Computed values

Compound; Symmetry; Theory; Atomic volume [Å3/atom]
InGaPSb; P3m1; SCAN; 27